DFT results

the reaction AlCl4* → AlCl3* + Cl* on Al-terminated D023-ZrAl3(110) by optB88-vdW//rev-vdW-DF2 (remark: this method puts whole depositions too far uphill) => reaction energy relative to isolated adsorbed species, without coadsorbate interactions -0.43 eV
α-cristobalite SiO2(101) with 4.9 Q3 silanols (single Si-OH) per nm², reaction O-InEt2* + O3 → O-InEt(OOOEt)* (oxidant's insertion; following O-H* + InEt3 → O-InEt2* + C2H6; the grafted In is bonded to one O and one OH of the surface), 1.63 nm² slab cell by r2SCAN+rVV10 => d_In-O (new bond, final state) 2.12 Å, d_C-O (new bond, final state) 1.43 Å
hydroxyl-covered monoclinic ZrO2(-111) with 4.5 bridged OH groups per nm², band of the bend of OH bonded to Hf and two Zr (the lower in wavenumber of 2 such; one mode per cell) at the reacting site after the step O-H* + O-HfCl3* → (O)2HfCl2* + HCl (earlier: HfCl4 binds at O-H and loses Cl as HCl), lateral cell size 1.3 nm² by rev-vdW-DF2 (remark: such values missed their lab check in r2SCAN+rVV10; the product may have lower forms) => band position (harmonic approximation) 586 1/cm
the reaction Cu(CH3C(O)CHC(CH2)O)* → Cu* + CH3C(O)CHC(CH2)O* on Al/Cu-terminated θ-CuAl2(101) by optB88-vdW//rev-vdW-DF2 (remark: the same calculation in rev-vdW-DF2 missed its lab check; no saddle, as the path falls straight to the products) => E_max(proposed path) − E(adsorbed reactant) 0.20 eV